According to r2SCAN, GaCd2CuSe4 (No. 121) has a volume of 25 Å³ per atom.